{"compound": "cubic diamond (carbon)", "system": "complex of the vacancy and O on a lattice site (VC–OC), charge +1, spin 1/2, about Cs symmetry, nucleus: C with 4 C at 1.54 to 1.56 Å, 2.43 Å from the atom with the most spin, mean of 2 alike", "method": "PBEsol on HSE06 geometries", "remark": "may be spin-contaminated", "¹³C Fermi contact term a [MHz]": 21.6, "anisotropic ¹³C HFC A_aniso (A∥ = A_iso + 2A_aniso) [MHz]": 3.49, "atomic spin population (Voronoi partitioning) [electrons]": 0.027}